Simulation summary

Q: What does LDA give for tetragonal W2CuAl5 (P4/mmm)?
A: The formation energy from the elements is -0.16 eV per atom.

Task: estimate the HSE12 result for rhombohedral InGa4P2Sb3 (R3m) (in the unit cell of InGa4P2As3) (remark: doubtful).
Answer: computed minimum vertical band gap 0.557 eV